Calculated properties

Formula & Symmetry & Case & Functional & Remark & Result \\
\hline
GaAs (F-43m) with Be on 3.12% of the Ga sites (6.9×10²⁰ cm⁻³) & - & periodic array of neutral dopants, at the undoped r2SCAN lattice, no spin-orbit coupling & TASK on r2SCAN geometries & the same calculation in HSE06 missed its lab check & Burstein–Moss shift ΔE$_{BM}$ (undoped host, rigid bands, same hole concentration) 0.421 eV; Drude effective mass for an equal density of holes in the rigid bands of the undoped host 0.400 m_0; bare plasma energy for the same number of holes in the rigid bands of the undoped host 1.54 eV \\
reaction Al(CH3CH(CH2)CH3)3* → Al(CH3CH(CH2)CH3)2* + CH3CH(CH2)CH3* on Al-terminated θ-CuAl2(001) precovered with 1.6 dmap per nm² & - & 1.83 nm² cell, dmap: 1-dimethylamino-2-propoxide & rev-vdW-DF2 & this method missed its lab check on clean surfaces' barriers; the surface itself rearranges; the layer rearranges into a higher form than its reference, and a lower one may exist & TS energy vs. gas-phase reactant -0.63 eV \\
ordinary Si-Si bond close to the interface of SiO$_2$ with Si$_{0.75}$Ge$_{0.25}$(001) coherently strained to Si & - & 1.6 Å into the Si0.75Ge0.25 from interface 1, total charge 0, reaction: Si-Si + HCl → Si-Cl + H-Si & HISS & one path at one site in one model; not checked against measurements & reaction energy, ΔE 0.48 eV \\
4H-SiC(0001), with one H on each top Si atom & - & HfCl4 adsorbed, 0.98 nm² cell & transition-state theory on HSE06-D3(BJ)//r2SCAN+rVV10 & not checked against measurements; on the hexagonally stacked one of this polytype's two terraces & log10 of the molecular desorption rate constant in s⁻¹ at 150 °C 11.1; log10 of the molecular desorption rate constant in s⁻¹ at 250 °C 12.1; log10 of the molecular desorption rate constant in s⁻¹ at 350 °C 12.7; log10 of the molecular desorption rate constant in s⁻¹ at 450 °C 13.1 \\
amorphous SiOCN with 11% H (modelled as Si40O40N18C10H14) & - & one He atom & PBE0-D3(BJ) on r2SCAN+rVV10 geometries & not checked against measurements; the glass is a bond-switching model & dissolution energy at the most favourable site (referenced to the free gas, negative for binding, 5-cell median) -0.05 eV \\
w-aluminum nitride & - & interstitial vanadium diffusion, path: the lowest for long-range travel within one plane, charge +2 & HSE & depends on the cell's size; a rival form or path lies close; the supercell may bias an open shell's anisotropy; not checked against measurements & strain derivative of the migration barrier for biaxial strain in the (001) plane (tensile positive) 104 meV/%; lowest (signed) strain coefficient of the migration energy among orientations, under uniaxial tension along [100] 27 meV/%; (∂E$_m$/∂ε)_max over orientations, uniaxial stress along [100], tension positive 42 meV/% \\
the Σ41 (910)[001] symmetric tilt grain boundary in bcc Ta & - & - & GGA-PBEsol & not checked against measurements; a lower structure may exist & separation work 4.66 J m⁻² \\
gas-phase oxidative addition Rh(EtCp) + H2 → RhH2(EtCp) & - & - & ωB97M-V//ωB97X-D3(BJ) & this method missed its lab check on transition metals' reaction enthalpies & Δ$_r$H(298 K) -115.1 kJ/mol; Gibbs free energy of reaction at 100 °C and 1 bar -64.5 kJ/mol; Gibbs free energy of reaction at 200 °C and 1 bar -50.8 kJ/mol; Gibbs free energy of reaction at 300 °C and 1 bar -36.9 kJ/mol; Gibbs free energy of reaction at 400 °C and 1 bar -23.0 kJ/mol \\
gas-phase EI fragmentation CoFCl$_2$ + e⁻ → [CoCl$_2$]⁺ + F + 2e⁻ & - & - & CCSD(T)//ωB97X-D3(BJ) & not checked against measurements & E$_{th}$ (thermochemical, 0 K) 13.50 eV \\
near-interface Si dangling bond with three N back-bonds at Si$_3$N$_4$ on both polar faces of GaN & - & 1.0 Å into the amorphous Si3N4 from interface 2, the N face, (000-1), of GaN against Si3N4, total charge 0, reaction: Si• + H2 → Si-H + H & HSE & one path at one site in one model; the products have a lower arrangement; not checked against measurements & ΔE$_{FS}$ vs. DB⁰ + H$_2$(g) 0.64 eV \\
W(100) slab with a single B-for-W substitution at 1.5 Å depth & - & relaxed B position: off-site & rev-vdW-DF2 & this method missed its lab check on pure metals & substitutional incorporation energy (B source: gaseous BH$_3$ minus 3/2 H$_2$, W sink: crystalline W) -0.54 eV; segregation energy relative to the equivalent site 4.6 Å below the surface (negative if this site is favored) -2.44 eV \\
monolayer Ga$_2$S$_3$ in the α-In$_2$Se$_3$ structure & - & +4% isotropic in-plane strain, all dipoles reversed in unison, cell fixed along the path & GGA-PBEsol & not checked against measurements & switching barrier 62.30 meV per 5-atom cell \\
an O vacancy in amorphous In2O3 & - & 180-atom sample no. 1 & HSE & a learned potential made the glass; not checked against measurements; corrected for the glass's own relaxation; a lower path may be missing & E$_m$ (long-range, from the deepest site), q = +2 0.93 eV \\
bare RuAl(110) & - & surface Ru atom (bonded to 6 Al and 4 Ru, and to C of the adsorbate; 0.1 Å above the adsorbate-free surface's top heavy atom) beside reacted GaMe3 (split into CH3Ga (on Ru), CH3 (on Ru) and CH3 (on Al and Ru)), coverage 1.00 per nm² & r2SCAN+rVV10 & other products may be lower & shortest Ru–Al bond length 2.54 Å; maximum Ru–Al bond length 2.65 Å; smallest bonded Ru–Ru distance 2.91 Å; maximum Ru–Ru bond length 3.03 Å; Ru–C(ads) bond length 2.27 Å \\
single Au atom on freestanding pristine monolayer GaSe & - & - & r2SCAN+rVV10 & not checked against measurements; may not be converged & cross-layer diffusion barrier from the global-minimum site 1.54 eV \\
Zn-Si co-doped wurtzite AlN with 25% Zn and 25% Si on the cation sites & - & zero stress, one Al$_{24}$Zn$_{12}$Si$_{12}$N$_{48}$ SQS supercell, best unconstrained minimum-energy path found for switching 48 f.u. & r2SCAN+rVV10 & not checked against measurements & ferroelectric switching barrier 101.0 meV per formula unit \\
Sr-Zr co-doped wurtzite AlN with 8.33% Sr and 8.33% Zr on the cation sites & - & zero external stress, random alloy modelled by one Al$_{40}$Sr$_4$Zr$_4$N$_{48}$ SQS & DFT-LDA & - & longitudinal acoustic velocity along c (open circuit) 9.00 km/s \\
dissociation of adsorbed NH$_2$ into adsorbed NH and H on Ir(111) & - & - & harmonic transition-state theory on RPBE//rev-vdW-DF2 & - & base-10 logarithm of the forward reaction rate constant in s⁻¹ at 200 °C 2.9; base-10 logarithm of the forward reaction rate constant in s⁻¹ at 300 °C 4.7; base-10 logarithm of the forward reaction rate constant in s⁻¹ at 400 °C 6.0; log₁₀(k_−1/s⁻¹), reverse step, per site with θ = 1 for each reacting adsorbate, T = 300 °C 2.1 \\
α-alumina & R$\bar{3}$c, No. 167 & F atom occupying an O lattice site (F$_\text{O}$), charge state -1, off-site F (interstitial–vacancy-like), free-carrier scattering neglected, defect concentration 1×10²⁰ cm⁻³, directionally averaged & PBEsol (partly with r2SCAN force constants) + T-matrix and Boltzmann transport & the same calculation in r2SCAN missed its lab check on dopants that give free carriers; the defect's scattering is probably a little low & phonon thermal conductivity at 300 K with mean free paths limited to 20 nm by boundary scattering 10.2 W/(m·K); phonon thermal conductivity at 300 K with mean free paths limited to 100 nm by boundary scattering 14.9 W/(m·K); phonon thermal conductivity at 300 K with mean free paths limited to 1000 nm by boundary scattering 20.4 W/(m·K) \\
Rh_4 on clean α-MoO$_3$(010) & - & prior to any reaction with the substrate & GGA-PBEsol & the same calculation in r2SCAN+rVV10 missed its lab check; an atom lies within the surface & energy of the heaped or upright form less the flat-lying form -0.12 eV \\
Ti2AlN & P63/mmc & Si on Ti's site & r²SCAN & - & Si magnetic moment 0.0 μ_B; V$_{rel}$ -4.6 Å3; d$_{min}$(Si-N) 1.97 Å \\
dissociation of adsorbed CH$_3$CH$_2$C(C)O into adsorbed CH$_3$CHC(C)O and H on Mo(321) & - & - & r2SCAN+rVV10//rev-vdW-DF2 & the same calculation in rev-vdW-DF2 missed its lab check & barrier height from the adsorbed reactant to the transition state 0.53 eV \\
amorphous InGaZnO4 & - & Zn atom (neighbours O at 1.94, 1.97 and 1.98 Å; H at 1.62 Å; nearest metal Ga at 2.91 Å; 1.62 Å from the defect) at interstitial H (charge -1; as H on metal; nearest metals Zn at 1.6 Å, Ga at 1.7 Å, Zn at 3.0 Å, Zn at 3.2 Å and Ga at 3.3 Å) & LAK ΔSCF on r2SCAN geometries & not checked against measurements; a learned potential made the glass; usually not the lowest form at this charge; without the cell's charged background, about 0.2 eV higher per unit of positive charge & Zn 2p core-level binding energy shift relative to the Zn average in the defect-free film -0.06 eV \\
gas-phase reaction MgCl(SH) → MgCl + SH & - & - & ωB97M-V//PBE0-D3(BJ) & not checked against measurements & bond strength as the dissociation enthalpy at T = 298 K 351.9 kJ/mol; reaction Gibbs free energy at 298 K and 1 bar 314 kJ/mol; reaction Gibbs free energy at 500 K and 1 bar 287 kJ/mol; reaction Gibbs free energy at 700 K and 1 bar 260 kJ/mol \\
gaseous Si(OH) & - & name: hydroxosilicon & ωB97M-V//ωB97X-D3(BJ) & - & energy change of the cation on relaxation from the neutral geometry -0.40 eV; ΔE for anion relaxation from the neutral equilibrium structure -0.09 eV \\
a single Rh adatom at an A step (with a square microfacet), with Ru in every second site of its edge, of Rh(111) & - & - & r2SCAN+rVV10 & the slab's magnetism may be an artefact; the added element's arrangement is assumed & adatom energy at the step bottom relative to the terrace -1.263 eV \\
clean Ru(0001) surface & - & C atom (in C6H5CoO; bonded to H, 2 C and Co; one of 5 alike) of reacted CoCp(CO)2 (split into C6H5CoO (on Ru) and CO (on Ru)), coverage 0.99 × 10¹⁴ cm⁻² & r2SCAN ΔSCF on r2SCAN+rVV10 geometries & not checked against measurements; other products may be lower & core-level C 1s binding-energy shift (relative to C bonded to H, 2 C and Co in gaseous CoCp(CO)2, after adding the adsorbate-free surface's work function) -1.75 eV; initial-state part of the C 1s shift (relative to C bonded to H, 2 C and Co in gaseous CoCp(CO)2, after adding the adsorbate-free surface's work function) 0.52 eV; final-state (screening) part of the C 1s shift (relative to C bonded to H, 2 C and Co in gaseous CoCp(CO)2, after adding the adsorbate-free surface's work function) -2.27 eV \\
amorphous SiO$_2$ with 4.1×10¹⁴ OH/cm² & - & SiH3Cl adsorbed, 1.45 nm² surface unit cell & r2SCAN+rVV10 & one patch of a glass that a learned potential made; the slab has a lower form & shortest distance from the molecule's Si to the surface's O 3.05 Å; net charge of the adsorbed molecule by Bader charge analysis 0.01 e \\
reaction CuCl* + Al* → AlCl* + Cu* on Cu(111) & - & - & RPBE//rev-vdW-DF2 & the saddle is only one stage's, and another may be higher; a lower minimum lies just before the saddle; DFT didn't follow the whole path; the top lies below the separated reactants or products & reaction barrier referenced to the separately adsorbed reactants -0.42 eV \\
otherwise H-covered Si(110) & - & reaction PH2C(CH3)3(g) → PHC(CH3)3* + H* (dissociative adsorption) at two bonded surface atoms (bare Si and bare Si), 1.25 nm² cell & HSE06-D3(BJ)//r2SCAN+rVV10 with a ωB97M-V cluster correction & r2SCAN+rVV10 missed its lab check on barriers & activation energy from the adsorbed state 1.09 eV; apparent barrier referenced to separated reactants -0.50 eV; reverse barrier 1.67 eV \\
gas-phase dissociation FeCp(SiH3)(CO)2 → Fe(SiH3)(CO)2 + Cp & - & - & r2SCAN-D4//ωB97X-D3(BJ) & not checked against measurements; the double hybrid and the other functionals disagree; a ground state's spin is unsure & 0 K bond dissociation energy 4.33 eV \\
free-standing h-BN monolayer with one hexagonal ring removed and its 6 rim atoms each terminated with one H, plus one Bi adatom & - & - & RPBE on r2SCAN+rVV10 geometries & not checked against measurements; assumes that the spin changes freely & activation energy for penetration of the sheet from the site where it lands 1.95 eV \\